Relaxed structures from a DFT study of interstitial H in amorphous Ga-Sn oxide (Ga:Sn = 1:1)

They can include metastable forms and reference structures, such as a clean host or a free molecule. Learned potentials proposed many of the starting structures, and made any amorphous part.

A periodic cell (Ga28HO98Sn28, charge +1), relaxed in HSE06:
155
Lattice="12.3868 0 0 0 12.3868 0 0 0 12.3868" pbc="T T T"
O 4.436 9.242 0.045
O 4.239 0.945 0.095
Ga 0.008 1.261 0.162
Ga 4.449 2.843 0.15
Ga 1.39 11.169 0.247
Ga 1.64 7.918 0.359
O 9.334 11.662 0.443
O 5.699 7.027 0.499
O 10.055 6.936 0.56
O 8.054 8.916 0.579
Ga 7.569 12.295 0.56
O 8.605 3.402 0.725
O 6.254 11.01 0.663
Sn 1.371 4.608 0.772
O 0.156 3.092 0.875
O 5.977 3.882 0.859
O 1.474 0.552 0.951
O 0.578 6.451 1.002
Sn 10.544 3.323 1.241
O 1.417 9.631 1.213
O 10.816 1.311 1.258
Sn 6.091 8.983 1.276
O 3.432 11.264 1.44
Ga 5.82 5.606 1.613
Ga 3.179 0.776 1.674
Ga 9.494 8.753 1.746
O 3.804 2.583 1.969
O 2.77 7.65 1.96
O 11.396 8.779 1.98
Sn 11.343 6.729 2.14
Ga 2.98 9.589 2.329
O 7.992 0.391 2.365
Ga 7.744 3.405 2.357
Sn 10.013 12.204 2.398
O 10.97 4.806 2.53
O 7.317 5.198 2.662
O 1.831 4.662 2.793
O 4.812 9.418 2.813
O 9.293 10.296 2.839
O 6.73 7.815 2.886
O 11.979 11.62 2.93
O 9.429 2.85 3.048
O 4.482 5.367 2.973
O 9.585 7.332 3.046
O 6.379 2.411 3.188
O 2.603 0.423 3.371
Ga 12.264 9.749 3.354
Sn 2.484 6.454 3.507
O 0.226 2.248 3.643
Sn 4.678 3.464 3.561
Ga 0.758 0.505 3.701
O 0.332 6.91 3.734
O 1.689 9.595 3.778
Sn 8.041 6.601 3.988
Sn 6.948 0.579 4.059
Ga 5.331 8.123 4.152
Ga 10.366 3.852 4.31
H 0.014 6.248 4.378
O 9.804 12.301 4.467
Sn 1.261 3.609 4.609
O 3.539 7.772 4.556
O 3.224 2.792 4.748
O 5.119 0.207 4.807
O 8.796 4.845 4.876
O 11.166 9.443 4.861
Sn 9.247 10.263 4.883
Ga 3.287 0.856 5.026
O 7.379 11.258 5.018
O 11.851 4.551 5.169
O 6.514 6.697 5.246
O 7.856 1.784 5.333
O 1.915 5.461 5.345
O 8.572 8.402 5.338
O 5.769 3.866 5.381
Ga 2.472 9.165 5.44
O 1.372 0.415 5.462
Ga 7.6 3.621 5.633
O 5.784 9.175 5.569
O 10.484 2.527 5.81
O 3.437 10.709 5.832
Ga 5.365 10.929 5.801
Ga 9.478 1.019 5.917
O 0.911 10.178 6.256
O 1.097 2.984 6.571
O 4.337 6.244 6.697
Sn 7.09 8.017 6.686
O 10.228 10.911 6.696
Ga 11.677 3.432 6.921
Ga 4.967 4.627 6.883
O 2.165 7.954 6.878
O 3.358 0.835 6.984
Sn 0.995 6.229 7.044
O 11.656 7.368 7.031
Sn 11.673 9.406 6.954
Sn 1.857 11.7 7.024
O 8.216 3.4 7.334
O 8.799 0.462 7.622
O 5.606 11.196 7.644
O 8.286 6.54 7.653
O 7.727 9.677 7.724
O 3.802 3.558 7.838
O 12.117 4.947 7.954
Sn 2.235 2.302 8.086
O 5.636 8.202 8.1
Sn 3.765 7.33 8.175
O 0.881 0.667 8.294
Ga 7.764 1.819 8.304
O 5.973 1.474 8.44
O 6.066 4.432 8.402
O 10.267 9.064 8.423
Sn 9.204 10.908 8.424
Sn 10.1 7.035 8.476
O 11.236 2.6 8.584
O 2.865 11.081 8.594
Sn 4.451 0.039 8.688
O 2.081 6.247 8.716
Sn 7.953 4.745 8.883
O 0.347 9.688 8.909
Sn 6.232 9.871 9.137
Ga 5.015 2.929 9.153
O 9.894 5.133 9.247
Ga 11.749 0.947 9.316
O 3.549 1.587 9.515
O 1.606 3.563 9.489
O 3.571 8.682 9.679
O 10.511 11.98 9.656
O 8.126 2.826 9.791
O 4.394 6.093 9.867
Ga 2.069 9.849 9.864
Sn 11.979 3.884 10.023
O 11.348 6.997 10.076
O 8.063 10.58 10.079
O 8.804 7.434 10.195
O 5.248 11.336 10.21
Ga 11.812 8.761 10.306
Sn 2.57 5.236 10.396
O 6.379 8.639 10.712
O 12.089 1.925 10.849
O 5.353 3.247 10.906
O 7.814 5.096 10.96
Ga 8.38 8.964 11.101
O 0.729 5.082 11.217
Sn 4.62 7.621 11.217
O 1.031 8.812 11.189
O 10.34 9.498 11.237
O 2.575 11.084 11.22
Sn 9.712 5.987 11.263
Ga 10.484 11.297 11.441
Sn 7.279 3.2 11.594
O 10.656 4.245 11.66
O 2.835 6.791 11.79
O 7.094 1.283 11.964
O 12.139 11.794 11.955
O 3.012 4.069 12.132
Sn 4.439 11.317 12.072

A periodic cell (Ga28HO98Sn28, charge +1), relaxed in r2SCAN:
155
Lattice="12.3868 0 0 0 12.3868 0 0 0 12.3868" pbc="T T T"
O 4.4 9.226 0.046
O 4.192 0.955 0.068
Ga 4.436 2.858 0.129
Ga 0.019 1.241 0.16
Ga 1.375 11.128 0.302
Ga 1.648 7.907 0.36
O 9.295 11.677 0.404
O 5.716 7.009 0.472
Ga 7.524 12.29 0.5
O 10.01 6.877 0.622
O 8.058 8.902 0.57
O 6.235 10.994 0.642
O 8.6 3.296 0.726
Sn 1.379 4.601 0.754
O 0.173 3.064 0.863
O 5.979 3.862 0.856
O 0.574 6.441 0.984
O 1.394 0.503 1.121
Sn 10.553 3.297 1.246
O 10.83 1.277 1.265
Sn 6.096 8.961 1.261
O 1.4 9.592 1.27
O 3.411 11.262 1.427
Ga 5.847 5.602 1.61
Ga 3.187 0.79 1.658
Ga 9.51 8.713 1.716
O 3.756 2.62 1.94
O 2.85 7.66 1.911
O 11.386 8.751 1.895
Sn 11.366 6.677 2.191
O 7.928 0.402 2.32
Ga 3.031 9.588 2.322
Ga 7.745 3.359 2.36
Sn 9.918 12.222 2.364
O 10.986 4.757 2.574
O 7.372 5.17 2.625
O 1.803 4.717 2.786
O 4.859 9.436 2.826
O 9.268 10.284 2.8
O 6.74 7.766 2.875
O 4.52 5.389 2.95
O 9.433 2.789 3.055
O 9.625 7.345 3.098
O 11.946 11.716 3.113
O 6.353 2.396 3.177
O 2.718 0.441 3.383
Ga 0.053 9.13 3.414
Sn 4.663 3.494 3.54
Sn 2.371 6.547 3.494
Ga 0.886 0.608 3.637
O 0.255 2.305 3.593
O 0.396 7.244 3.638
O 1.791 9.679 3.801
Sn 8.067 6.557 3.986
H 11.665 11.348 3.979
Sn 6.923 0.574 4.054
Ga 5.342 8.079 4.142
Ga 10.372 3.801 4.321
O 9.746 12.266 4.447
O 3.551 7.772 4.548
Sn 1.247 3.669 4.609
O 3.221 2.837 4.76
O 11.22 9.521 4.812
O 5.125 0.222 4.859
O 8.805 4.798 4.881
Sn 9.225 10.216 4.852
O 7.343 11.222 5
Ga 3.332 0.915 5.054
O 11.819 4.513 5.226
O 6.529 6.643 5.247
O 7.85 1.762 5.338
O 1.912 5.5 5.32
O 1.407 0.459 5.436
O 5.767 3.844 5.384
O 8.59 8.365 5.356
Ga 2.538 9.175 5.455
Ga 7.594 3.6 5.647
O 5.778 9.13 5.579
O 10.508 2.443 5.797
Ga 5.405 10.908 5.804
Ga 9.463 0.974 5.927
O 3.479 10.711 5.873
O 0.918 10.204 6.234
O 1.098 3.013 6.576
O 4.349 6.268 6.661
Sn 7.084 7.971 6.697
O 10.211 10.9 6.67
Ga 11.658 3.419 6.914
Ga 4.96 4.642 6.862
O 2.142 7.974 6.865
O 3.377 0.862 6.994
Sn 0.939 6.229 6.978
O 11.629 7.395 7.003
Sn 11.693 9.431 6.975
Sn 1.875 11.718 7.006
O 8.252 3.38 7.338
O 8.776 0.432 7.629
O 5.639 11.204 7.649
O 8.314 6.499 7.652
O 7.728 9.638 7.728
O 3.779 3.606 7.848
O 12.052 4.969 7.945
Sn 2.226 2.313 8.085
O 5.632 8.168 8.121
Sn 3.732 7.33 8.155
O 0.869 0.666 8.276
Ga 7.77 1.809 8.315
O 5.97 1.499 8.427
O 6.073 4.437 8.377
Sn 9.194 10.888 8.423
Sn 10.131 7.014 8.481
O 10.28 9.067 8.453
O 11.198 2.586 8.574
O 2.869 11.099 8.602
Sn 4.465 0.057 8.687
O 2.036 6.243 8.67
Sn 7.961 4.734 8.886
O 0.352 9.702 8.916
Ga 5.005 2.957 9.141
Sn 6.218 9.857 9.138
Ga 11.742 0.942 9.304
O 9.912 5.106 9.303
O 3.547 1.608 9.526
O 1.556 3.553 9.481
O 3.563 8.695 9.674
O 10.518 11.961 9.651
O 8.148 2.814 9.802
O 4.373 6.08 9.83
Ga 2.066 9.873 9.868
Sn 11.922 3.895 10.014
O 11.366 6.997 10.094
O 8.052 10.584 10.091
O 8.799 7.426 10.188
O 5.246 11.341 10.213
Ga 11.813 8.766 10.319
Sn 2.534 5.223 10.351
O 6.372 8.638 10.731
O 12.072 1.904 10.852
O 5.342 3.278 10.891
O 7.788 5.096 10.975
Ga 8.372 8.959 11.093
O 0.695 5.086 11.205
Sn 4.604 7.599 11.207
O 1.033 8.838 11.208
O 2.532 11.115 11.238
Sn 9.687 5.981 11.295
O 10.334 9.484 11.263
Ga 10.481 11.289 11.435
Sn 7.264 3.188 11.595
O 10.633 4.227 11.7
O 2.81 6.769 11.767
O 7.007 1.253 11.894
O 12.136 11.77 11.988
O 3.001 4.051 12.086
Sn 4.418 11.306 12.058

A periodic cell (Ga28HO98Sn28, charge +1), relaxed in HSE06:
155
Lattice="12.3868 0 0 0 12.3868 0 0 0 12.3868" pbc="T T T"
O 4.42 9.226 0.037
O 4.204 0.938 0.069
Ga 4.45 2.845 0.131
Ga 0.022 1.242 0.166
Ga 1.379 11.132 0.293
Ga 1.645 7.901 0.358
O 9.302 11.69 0.419
O 5.713 7.014 0.467
Ga 7.524 12.285 0.517
O 10.019 6.853 0.586
O 8.054 8.91 0.579
O 6.233 10.989 0.642
O 8.618 3.325 0.714
O 6.003 3.856 0.839
Sn 1.389 4.6 0.77
O 0.17 3.078 0.859
O 0.576 6.428 0.985
O 1.412 0.507 1.091
Sn 10.556 3.306 1.233
O 1.406 9.592 1.25
O 10.831 1.291 1.272
Sn 6.087 8.956 1.262
O 3.412 11.253 1.425
Ga 5.852 5.593 1.589
Ga 3.192 0.778 1.656
Ga 9.495 8.735 1.74
O 3.793 2.597 1.941
O 2.816 7.651 1.927
O 11.37 8.741 1.905
Sn 11.341 6.671 2.149
O 7.926 0.39 2.34
Ga 7.753 3.377 2.346
Ga 3.007 9.579 2.323
Sn 9.917 12.241 2.373
O 10.986 4.76 2.553
O 7.381 5.185 2.604
O 1.818 4.729 2.801
O 4.835 9.412 2.808
O 9.293 10.304 2.818
O 4.548 5.362 2.927
O 6.731 7.781 2.871
O 9.437 2.806 3.045
O 9.6 7.334 3.069
O 11.936 11.755 3.118
O 6.371 2.413 3.189
O 2.708 0.449 3.38
Ga 0.015 9.093 3.446
Sn 4.673 3.493 3.534
Sn 2.316 6.567 3.509
O 0.283 2.324 3.607
O 0.349 7.216 3.625
Ga 0.885 0.625 3.657
O 1.76 9.63 3.807
Sn 8.048 6.564 3.968
H 11.66 11.369 3.971
Sn 6.923 0.583 4.062
Ga 5.326 8.078 4.135
Ga 10.366 3.807 4.324
O 3.535 7.756 4.549
O 9.757 12.275 4.455
Sn 1.254 3.685 4.627
O 3.228 2.843 4.745
O 5.124 0.217 4.843
O 11.21 9.523 4.836
O 8.791 4.807 4.864
Sn 9.223 10.238 4.864
O 7.353 11.243 5.001
Ga 3.33 0.922 5.05
O 11.815 4.495 5.229
O 6.529 6.674 5.235
O 7.848 1.765 5.338
O 1.867 5.524 5.337
O 8.578 8.395 5.34
O 1.418 0.447 5.439
O 5.769 3.857 5.382
Ga 2.527 9.165 5.466
Ga 7.59 3.604 5.637
O 5.778 9.148 5.553
O 10.495 2.455 5.814
Ga 5.391 10.913 5.804
Ga 9.458 0.984 5.929
O 3.465 10.703 5.87
O 0.914 10.196 6.265
O 1.112 2.999 6.576
O 4.348 6.252 6.686
Sn 7.079 8 6.679
O 10.208 10.894 6.681
Ga 11.673 3.416 6.917
Ga 4.964 4.629 6.871
O 2.149 7.964 6.881
O 3.377 0.85 6.992
Sn 0.939 6.24 7.021
O 11.628 7.397 7.041
Sn 11.686 9.431 6.993
Sn 1.881 11.714 7.004
O 8.225 3.384 7.333
O 8.778 0.436 7.631
O 5.619 11.197 7.649
O 8.281 6.539 7.652
O 7.722 9.658 7.723
O 3.799 3.568 7.837
O 12.097 4.943 7.964
Sn 2.237 2.306 8.086
O 5.62 8.198 8.092
Sn 3.742 7.323 8.163
O 0.879 0.667 8.269
Ga 7.762 1.811 8.309
O 5.97 1.475 8.439
O 6.07 4.428 8.389
O 10.263 9.079 8.449
Sn 9.191 10.897 8.425
Sn 10.084 7.046 8.488
O 11.233 2.588 8.589
O 2.857 11.098 8.602
Sn 4.456 0.041 8.69
O 2.058 6.236 8.686
Sn 7.952 4.735 8.877
O 0.338 9.688 8.924
Ga 5.012 2.934 9.143
Sn 6.222 9.858 9.131
O 9.884 5.136 9.25
Ga 11.757 0.935 9.309
O 3.549 1.589 9.515
O 1.603 3.553 9.491
O 3.556 8.679 9.672
O 10.518 11.967 9.654
O 8.133 2.817 9.79
O 4.378 6.088 9.846
Ga 2.062 9.857 9.866
Sn 11.98 3.873 10.019
O 11.339 6.998 10.083
O 8.053 10.574 10.08
O 8.797 7.427 10.201
O 5.235 11.323 10.208
Ga 11.806 8.756 10.327
Sn 2.552 5.235 10.374
O 6.37 8.632 10.708
O 12.114 1.896 10.85
O 5.35 3.255 10.893
O 7.809 5.083 10.96
Ga 8.371 8.958 11.099
O 0.721 5.072 11.212
Sn 4.611 7.608 11.203
O 1.028 8.819 11.203
O 2.54 11.091 11.238
Sn 9.703 5.964 11.262
O 10.331 9.494 11.256
Ga 10.48 11.294 11.441
Sn 7.275 3.188 11.588
O 10.652 4.215 11.651
O 2.825 6.78 11.77
O 7.042 1.267 11.924
O 12.132 11.773 11.997
O 3.013 4.065 12.111
Sn 4.418 11.297 12.059

A periodic cell (Ga28HO98Sn28, charge +1), relaxed in r2SCAN:
155
Lattice="12.3868 0 0 0 12.3868 0 0 0 12.3868" pbc="T T T"
O 4.398 9.22 0.035
O 4.213 0.943 0.073
Ga 0.029 1.275 0.137
Ga 4.399 2.825 0.09
Ga 1.351 11.143 0.257
O 5.702 6.975 0.429
Ga 1.639 7.927 0.383
O 9.331 11.641 0.431
Ga 7.567 12.271 0.542
O 8.048 8.892 0.59
O 6.258 10.98 0.645
O 8.611 3.209 0.695
Sn 1.374 4.642 0.749
O 9.968 6.883 0.73
O 5.948 3.777 0.805
O 0.185 3.095 0.883
O 1.459 0.529 0.96
O 0.546 6.473 1.004
O 10.848 1.297 1.229
Sn 6.081 8.939 1.237
Sn 10.564 3.317 1.255
O 1.378 9.636 1.275
Ga 5.793 5.518 1.503
O 3.462 11.267 1.451
Ga 3.165 0.78 1.666
Ga 9.469 8.719 1.782
O 3.724 2.605 1.927
O 2.839 7.685 1.919
O 11.334 8.796 1.944
O 8.008 0.417 2.338
Ga 7.755 3.221 2.32
Sn 11.396 6.752 2.303
Ga 3.025 9.618 2.327
Sn 10.059 12.187 2.357
O 7.366 5.058 2.465
O 10.962 4.804 2.591
O 1.803 4.735 2.786
O 6.712 7.704 2.837
O 4.875 9.426 2.817
O 9.242 10.307 2.847
O 4.566 5.351 2.912
O 11.993 11.556 2.925
O 9.459 2.79 3.04
O 6.333 2.347 3.159
O 9.584 7.369 3.243
Ga 12.364 9.582 3.339
O 2.607 0.418 3.366
Sn 4.648 3.466 3.514
Sn 2.287 6.598 3.512
O 0.212 2.231 3.63
Ga 0.747 0.467 3.689
O 0.392 7.326 3.696
Sn 7.982 6.375 3.801
O 1.797 9.734 3.793
Sn 6.937 0.543 4.041
Ga 5.341 8.085 4.121
Ga 10.392 3.812 4.303
O 9.865 12.376 4.446
O 3.554 7.778 4.544
Sn 1.248 3.627 4.576
O 3.22 2.794 4.743
O 5.121 0.152 4.809
O 8.778 4.766 4.834
O 11.184 9.445 4.867
Sn 9.356 10.417 4.878
Ga 3.291 0.86 5.014
O 7.446 11.266 5.059
O 11.843 4.53 5.21
O 6.647 6.677 5.227
O 7.833 1.763 5.326
O 1.938 5.468 5.32
H 9.557 8.011 5.326
O 5.767 3.865 5.355
Ga 2.501 9.175 5.437
O 1.376 0.42 5.457
O 8.762 8.531 5.536
O 5.902 9.14 5.525
Ga 7.583 3.586 5.649
O 10.475 2.512 5.806
Ga 5.395 10.885 5.816
Ga 9.461 1.031 5.933
O 3.491 10.672 5.891
O 0.929 10.184 6.245
O 1.089 3.006 6.561
O 4.473 6.321 6.651
Sn 7.072 7.943 6.741
O 10.289 10.97 6.728
Ga 4.96 4.648 6.841
O 2.126 7.943 6.832
Ga 11.659 3.432 6.911
Sn 0.912 6.209 6.936
O 3.369 0.847 6.97
O 11.596 7.383 7.013
Sn 11.704 9.425 6.996
Sn 1.862 11.709 7.028
O 8.246 3.388 7.338
O 8.765 0.441 7.616
O 5.65 11.21 7.646
O 8.322 6.512 7.673
O 7.726 9.622 7.745
O 3.771 3.619 7.816
O 12.032 4.976 7.943
Sn 2.217 2.315 8.068
Sn 3.711 7.322 8.13
O 5.598 8.211 8.112
O 0.867 0.668 8.295
Ga 7.757 1.808 8.303
O 5.957 1.506 8.394
O 6.076 4.444 8.365
Sn 9.195 10.898 8.428
Sn 10.134 7.018 8.538
O 10.27 9.07 8.456
O 11.188 2.595 8.562
O 2.038 6.208 8.622
O 2.874 11.095 8.607
Sn 4.461 0.061 8.674
Sn 7.962 4.722 8.91
O 0.356 9.69 8.923
Ga 4.997 2.967 9.108
Sn 6.221 9.873 9.151
Ga 11.73 0.959 9.309
O 9.908 5.112 9.339
O 3.539 1.617 9.499
O 1.542 3.556 9.466
O 3.536 8.673 9.66
O 10.496 11.986 9.65
O 8.15 2.798 9.792
O 4.355 6.078 9.814
Ga 2.073 9.872 9.876
Sn 11.899 3.917 10.008
O 11.363 7.007 10.144
O 8.053 10.59 10.096
O 8.792 7.42 10.233
O 5.242 11.351 10.206
Sn 2.518 5.223 10.335
Ga 11.816 8.777 10.342
O 6.368 8.638 10.73
O 12.04 1.949 10.844
O 5.337 3.242 10.858
O 7.784 5.066 11
Ga 8.375 8.975 11.112
O 0.685 5.102 11.195
Sn 4.582 7.597 11.189
O 1.032 8.86 11.228
O 2.562 11.094 11.239
O 10.329 9.495 11.255
Sn 9.665 5.997 11.375
Ga 10.48 11.303 11.427
Sn 7.254 3.129 11.582
O 10.636 4.264 11.734
O 2.787 6.772 11.765
O 7.036 1.188 11.871
O 12.146 11.799 11.906
O 2.994 4.063 12.074
Sn 4.439 11.316 12.069

A periodic cell (Ga28HO98Sn28, charge +1), relaxed in HSE06:
155
Lattice="12.3868 0 0 0 12.3868 0 0 0 12.3868" pbc="T T T"
O 4.417 9.219 0.026
O 4.218 0.926 0.072
Ga 0.032 1.273 0.147
Ga 4.414 2.814 0.095
Ga 1.361 11.145 0.259
O 5.699 6.979 0.423
Ga 1.639 7.92 0.381
O 9.341 11.652 0.446
O 8.039 8.898 0.6
O 6.253 10.976 0.649
Ga 7.569 12.263 0.56
O 8.628 3.228 0.683
O 9.975 6.857 0.688
O 5.975 3.769 0.79
Sn 1.383 4.64 0.764
O 0.183 3.108 0.878
O 1.467 0.53 0.955
O 0.55 6.461 1.003
O 10.854 1.309 1.242
Sn 10.567 3.325 1.241
Sn 6.068 8.934 1.239
O 1.373 9.631 1.265
O 3.448 11.254 1.439
Ga 5.806 5.51 1.481
Ga 3.17 0.77 1.664
Ga 9.444 8.747 1.809
O 3.762 2.582 1.928
O 2.81 7.678 1.933
O 11.304 8.796 1.939
Sn 11.363 6.751 2.25
Ga 7.762 3.24 2.304
Ga 3.002 9.61 2.33
O 8.009 0.402 2.357
O 7.386 5.075 2.438
Sn 10.066 12.199 2.368
O 10.96 4.81 2.566
O 1.813 4.753 2.8
O 6.69 7.71 2.835
O 4.851 9.412 2.802
O 4.606 5.319 2.89
O 9.257 10.328 2.868
O 11.986 11.562 2.938
O 9.463 2.807 3.027
O 6.356 2.363 3.172
O 9.55 7.363 3.209
O 2.616 0.413 3.365
Ga 12.336 9.558 3.35
Sn 4.662 3.461 3.509
Sn 2.22 6.627 3.525
O 0.252 2.234 3.637
Ga 0.758 0.467 3.69
O 0.334 7.332 3.66
Sn 7.959 6.38 3.789
O 1.772 9.7 3.801
Sn 6.944 0.549 4.05
Ga 5.319 8.089 4.118
Ga 10.38 3.818 4.302
O 9.877 0.001 4.456
O 3.53 7.766 4.542
Sn 1.251 3.639 4.586
O 3.225 2.802 4.725
O 5.128 0.151 4.803
O 8.759 4.772 4.815
O 11.176 9.453 4.887
Sn 9.361 10.441 4.893
Ga 3.291 0.869 5.012
O 7.464 11.284 5.06
O 11.837 4.504 5.201
O 6.65 6.708 5.221
O 7.834 1.765 5.328
O 1.877 5.5 5.329
H 9.543 8.039 5.316
O 5.769 3.875 5.356
O 1.39 0.405 5.452
O 8.753 8.561 5.522
Ga 2.49 9.17 5.451
O 5.893 9.157 5.507
Ga 7.579 3.588 5.64
O 10.462 2.525 5.824
Ga 5.375 10.891 5.819
Ga 9.459 1.04 5.938
O 3.477 10.67 5.89
O 0.926 10.177 6.279
O 1.104 2.996 6.559
O 4.461 6.303 6.673
Sn 7.069 7.974 6.727
O 10.29 10.968 6.742
Ga 11.676 3.43 6.91
Ga 4.967 4.638 6.853
O 2.137 7.938 6.853
O 3.368 0.84 6.969
Sn 0.918 6.225 6.983
Sn 11.698 9.424 7.012
Sn 1.866 11.711 7.024
O 11.6 7.387 7.052
O 8.219 3.389 7.334
O 8.769 0.444 7.62
O 5.627 11.202 7.648
O 8.294 6.551 7.671
O 7.72 9.644 7.74
O 3.791 3.586 7.809
O 12.075 4.954 7.955
Sn 2.227 2.312 8.067
Sn 3.723 7.317 8.14
O 5.592 8.234 8.088
O 0.875 0.673 8.283
Ga 7.747 1.806 8.296
O 5.956 1.483 8.406
O 6.075 4.435 8.379
O 10.252 9.078 8.447
Sn 9.196 10.906 8.433
Sn 10.092 7.047 8.543
O 11.225 2.6 8.577
O 2.06 6.207 8.643
O 2.858 11.098 8.607
Sn 4.45 0.046 8.678
Sn 7.957 4.719 8.903
O 0.341 9.674 8.934
Ga 5.003 2.944 9.112
Sn 6.226 9.875 9.145
Ga 11.746 0.953 9.313
O 9.884 5.138 9.287
O 3.54 1.6 9.489
O 1.586 3.56 9.474
O 3.533 8.662 9.659
O 10.499 11.99 9.656
O 8.136 2.797 9.78
O 4.361 6.085 9.828
Ga 2.067 9.857 9.874
Sn 11.954 3.896 10.013
O 11.335 7.005 10.134
O 8.052 10.579 10.086
O 8.788 7.42 10.245
O 5.232 11.335 10.202
Sn 2.536 5.234 10.358
Ga 11.812 8.763 10.354
O 6.365 8.634 10.708
O 12.085 1.938 10.843
O 5.345 3.217 10.861
O 7.806 5.049 10.985
Ga 8.373 8.972 11.118
O 0.71 5.089 11.201
Sn 4.59 7.605 11.185
O 1.03 8.839 11.224
O 10.324 9.504 11.244
O 2.566 11.071 11.24
Sn 9.68 5.978 11.339
Ga 10.484 11.304 11.436
Sn 7.266 3.123 11.574
O 10.652 4.248 11.686
O 2.805 6.782 11.768
O 7.067 1.196 11.899
O 12.145 11.799 11.923
O 3.005 4.075 12.099
Sn 4.438 11.306 12.068

A periodic cell (Ga28HO98Sn28, charge -1), relaxed in r2SCAN:
155
Lattice="12.3868 0 0 0 12.3868 0 0 0 12.3868" pbc="T T T"
Ga 4.396 2.847 0.132
O 4.388 9.26 0.115
O 4.247 0.962 0.186
Ga 0.029 1.336 0.191
Ga 1.347 11.238 0.337
Ga 1.637 7.899 0.4
O 9.327 11.697 0.446
O 5.682 7.002 0.509
Sn 1.405 4.654 0.638
O 9.938 6.88 0.637
O 8.031 8.913 0.587
Ga 7.571 12.316 0.558
O 8.579 3.355 0.732
O 6.274 11.017 0.682
O 5.935 3.879 0.824
O 0.172 3.145 0.897
O 0.512 6.448 0.912
O 1.504 0.62 0.976
O 10.815 1.352 1.245
Sn 10.541 3.359 1.247
Sn 6.087 8.967 1.283
O 1.337 9.739 1.381
Ga 5.829 5.577 1.626
O 3.495 11.324 1.581
Ga 9.498 8.747 1.698
Ga 3.153 0.81 1.827
O 11.369 8.785 1.804
O 2.791 7.725 1.926
O 3.751 2.613 1.992
Sn 11.347 6.73 2.151
O 8.002 0.456 2.342
Ga 7.759 3.388 2.385
Ga 3.042 9.65 2.407
Sn 10.028 12.231 2.384
O 10.961 4.812 2.596
O 7.361 5.191 2.637
O 1.795 4.681 2.676
O 9.224 10.307 2.763
O 6.774 7.775 2.881
O 4.873 9.393 2.866
O 11.993 11.653 2.855
O 4.49 5.374 2.965
Ga 0.05 9.768 3.039
O 9.44 2.84 3.066
O 9.643 7.386 3.096
O 6.358 2.446 3.179
Sn 2.505 6.418 3.445
O 0.472 7.104 3.489
O 2.483 0.525 3.556
Sn 4.623 3.447 3.632
O 0.127 2.18 3.771
Ga 0.65 0.433 3.949
O 1.767 9.73 3.855
Sn 6.918 0.602 4.016
Sn 8.095 6.583 4.001
Ga 5.386 8.035 4.169
Ga 10.39 3.848 4.334
H 0.388 7.463 4.434
O 9.823 12.284 4.441
O 3.586 7.697 4.53
Sn 1.283 3.592 4.566
O 11.233 9.49 4.569
O 5.163 0.204 4.778
O 3.175 2.98 4.82
Sn 9.224 10.196 4.787
O 8.809 4.82 4.901
O 7.386 11.224 4.95
Ga 3.164 0.062 5.207
O 6.534 6.609 5.243
O 7.836 1.771 5.329
O 11.866 4.547 5.252
O 1.935 5.437 5.265
O 8.59 8.325 5.34
O 5.762 3.87 5.425
Ga 2.632 9.076 5.428
O 3.685 10.68 5.431
O 5.852 9.073 5.6
O 1.21 12.145 5.633
Ga 7.582 3.614 5.663
Ga 5.551 10.874 5.712
O 10.452 2.489 5.788
O 0.909 7.925 5.758
Ga 9.448 0.984 5.886
O 1.022 2.811 6.507
Sn 11.784 9.24 6.508
O 10.11 10.694 6.567
O 4.348 6.324 6.692
Sn 7.084 7.921 6.732
Sn 0.705 6.169 6.784
O 3.38 0.837 6.907
Ga 11.651 3.338 6.916
Ga 4.9 4.67 6.893
O 11.251 7.28 6.976
O 2.732 8.912 7.232
O 8.255 3.362 7.344
Sn 1.127 11.195 7.53
O 8.836 0.405 7.6
O 5.651 11.132 7.597
O 8.256 6.492 7.713
O 7.802 9.532 7.805
O 3.735 3.622 7.882
O 12.046 4.881 7.923
Sn 2.233 2.199 7.978
Sn 3.729 7.483 8.135
O 5.683 8.15 8.202
Ga 7.785 1.768 8.309
O 0.728 0.643 8.356
O 5.983 1.45 8.394
O 6.059 4.408 8.384
O 1.943 6.388 8.438
Sn 9.279 10.817 8.404
Sn 4.401 0.003 8.534
O 11.087 2.588 8.585
Sn 10.025 7.168 8.567
O 10.519 9.178 8.621
O 2.789 11.16 8.626
Sn 7.958 4.711 8.885
Ga 4.99 2.892 9.118
Sn 6.231 9.869 9.172
O 9.908 5.17 9.319
O 0.499 10.102 9.288
Ga 11.645 0.996 9.39
O 1.518 3.522 9.358
O 3.54 1.559 9.456
O 10.445 12.007 9.696
O 8.147 2.794 9.801
O 4.282 6.122 9.772
O 3.618 8.721 9.826
Sn 11.878 3.935 9.948
Sn 2.478 5.228 10.143
O 11.332 7.079 10.143
Ga 2.193 9.91 10.053
O 8.059 10.608 10.083
O 8.744 7.476 10.228
O 5.178 11.347 10.18
Ga 11.811 8.872 10.332
O 6.353 8.675 10.808
O 12.021 1.997 10.885
O 5.337 3.208 10.875
O 7.779 5.093 10.964
O 0.693 5.122 11.082
Ga 8.352 9.023 11.129
Sn 9.68 6.009 11.294
Sn 4.567 7.591 11.259
O 1.036 8.821 11.311
O 10.321 9.518 11.355
O 2.591 11.156 11.37
Ga 10.482 11.324 11.462
Sn 7.244 3.184 11.595
O 10.644 4.282 11.713
O 2.786 6.693 11.803
O 7.064 1.245 11.904
O 2.969 3.992 11.972
O 12.129 11.858 11.993
Sn 4.468 11.374 12.124
